First-principles data

compound, theory, "Zr-L bond length in the reactant (L = leaving ligand, bound through O) [Å]", sum of Wiberg-Mayer bond orders to the leaving ligand, relaxed bond stiffness (inverse compliance) of the bond being cleaved [N/m], Bader fragment charge of the leaving ligand before dissociation [e], non-ZPE-corrected dissociation energy to fragments in their unrelaxed geometries [kJ/mol]
gas-phase reaction ZrBr(OMe)3 → ZrBr(OMe)2 + OMe, PBE0-D3(BJ), 1.904, 1.02, 405, -0.63, 501
gas-phase reaction Zr(NMe2)(OiPr)3 → Zr(NMe2)(OiPr)2 + OiPr, PBE0-D3(BJ), 1.939, 0.94, 320, -0.66, 506